Within PBEsol on HSE06 geometries, the Mg(Zr)–F(O) complex in monoclinic ZrO₂ (#14) (charge 0, spin 1/2, on the O site with 3 Zr at a mean 2.09 Å, about C1 symmetry, nucleus: Zr with 7 O at 2.05 to 2.25 Å, 2.25 Å from the atom with the most spin) (remark: this charge is never the stable one) is found to have a ⁹¹Zr quadrupole coupling constant CQ of -26.5 MHz and a net unpaired spin inside the atomic Voronoi polyhedron of -0.011 electrons.
Within DD-PBE0 on HSE06 geometries, the Y(Hf)–W(Hf) complex in HfZrO₄ (#7) (polar orthorhombic phase, Hf and Zr in alternate (001) planes, charge -1, spin 1, about C1 symmetry, nucleus: Zr with 7 O at 2.05 to 2.24 Å, 3.43 Å from the atom with the most spin) (remark: not checked against measurements) is found to have a ⁹¹Zr quadrupole coupling constant CQ of -18.3 MHz.